Simulation summary

silicon carbide (space group P6_3mc), Nb substituting for Si at an a-type threading edge dislocation (TED), polytype 4H, 1/3⟨11-20⟩(1-100) slip system, ξ = [0001], minimum-energy core among those found, linear defect density of 1 per 10.1 Å
functional: HSE06 on r²SCAN geometries
remark: not checked against measurements
lowest-formation-energy charge state in the dislocation core, E_F at midgap: 0.00 e
stable q (bulk site, E_F − E_V = E_g/2): 1 e
core-site defect level (+1/0) above bulk E_v: 1.18 eV
core-site defect level (0/-1) above bulk E_v: 1.74 eV
bulk defect level (+1/0) above E_v: 2.08 eV
bulk defect level (0/-1) above E_v: 2.81 eV

silicon (space group Fd-3m), Si-site Ru impurity at the Frank partial bounding an extrinsic stacking fault, Burgers vector 1/3⟨111⟩, line along ⟨110⟩, fault plane (111), core structure: 5/7 ring, with every atom fourfold, one defect per 15.4 Å of line
functional: HSE06 on r²SCAN geometries
remark: not checked against measurements
lowest-formation-energy charge state in the dislocation core, E_F at midgap: 0.00 e
stable q (bulk site, E_F − E_V = E_g/2): 0.00 e